Computed values

PBEsol gives a neutral C self-interstitial (C_{i}) in rhombohedral titanium(IV) carbide [R-3m] (under +3% of biaxial strain in the (111) plane, 32-atom cell) a largest displacement magnitude among host-lattice atoms of 0.430 Å. WC gives the (001) surface of rock-salt TaC [Fm-3m] (6.7 Å film) (remark: doubtful: it includes the strain energy of another functional's geometry) a surface energy per unit area of 1.78 J m-2. When TaC (phase not stated) is measured, the mean surface energy is 1.29 J/m² (1373 K). PBE gives the orthorhombic HfZrN(010) surface [Cmmm] (15.4 Å film) a mean nearest-neighbour (NN) spacing of 2.233 Å, a film thickness (nucleus to nucleus) of 14.35 Å and a minimum interatomic distance of 2.192 Å. r²SCAN gives W substituting for Nb (W_{Nb}) in trigonal HfNbCN [P3m1] (11.1% W) a DOS near EF (about ±0.4 eV) of 0.201 states/eV per atom. PBE gives rhombohedral ordered InP0.5As0.5 [R3m] a lattice constant a of 4.296 Å and a lattice parameter c of 21.11 Å. PBEsol predicts that the orthorhombic zinc orthosilicate(010) surface [Pbam] (14.1 Å film) has a surface energy per unit area of 1.01 J m-2. PBEsol predicts that monoclinic NbWS4 [Cm] (remark: doubtful: it includes the strain energy of another functional's geometry) has a heat of formation of -1.06 eV atom⁻¹. PBE predicts that Zn substituting for In (Zn_{In}) (next to 9 In and 3 Sn) in trigonal Ag3In3Sn2 [P3m1] (1 in 12) has a DOS near EF (about ±0.4 eV) of 0.390 states/eV per atom. MACE-MPA-0 (machine-learned potential) predicts that Ga substituting for Al (Ga_{Al}) in tetragonal PtCuAl4 [I422] (1 in 16) has an energy of substitution of 0.24 eV. HSE06@PBE gives the cubic thallium hexachlorostannate(111) surface [Fm-3m] (11.9 Å film) a computed direct gap Eg,dir of 3.917 eV. PET-MAD-S 1.6 (machine-learned potential) predicts that Au3AgIn [P3m1] has a C11 of 88.49 GPa, a C12 of 100.1 GPa, a C13 of 67.33 GPa, a C33 of 132.8 GPa and a C44 of 9.76 GPa. PW91 gives Zr substituting for Y in YPtSb [F-43m] (1 in 8) (remark: doubtful: it includes the strain energy of another functional's geometry) an energy of substitution of 1.23 eV. PBEsol predicts that the monoclinic W5Re2(110) surface [C2/m] (8.6 Å film) has a DOS near EF (about ±0.2 eV) of 0.894 states/eV per atom. PBEsol gives the (100) surface of GaSb [I-4m2] (16.3 Å film) (remark: doubtful) a surface energy per unit area of 0.48 J m-2. HSE06@PBE gives tetragonal Na4Ag4SeSTe2 [I4mm] a computed widest DOS gap near the Fermi level EF of 0.951 eV and a computed energy gap between occupied and unoccupied states of 0.951 eV. PBEsol predicts that O substituting for N (O_{N}) in orthorhombic B3P2N [Cmc21] (1 in 8) has a lattice constant a of 8.967 Å, a lattice parameter b of 5.137 Å, a lattice parameter c of 4.968 Å, an avg. dopant–NN distance (4 neighbors) of 1.770 Å and a ΔV/V (per-atom volumes) of 1.040 %.